Crystal	Symmetry	Case	Theory	Remark	Apparent activation energy for interstitial-mediated diffusion at 300 °C, La interstitial, formation plus migration [eV]
Al2La	Fd-3m	0.2 at.% excess La	PBEsol + dilute-defect thermodynamics	the same calculation in r2SCAN missed its lab check on diffusion in compounds; a lower path may exist	4.29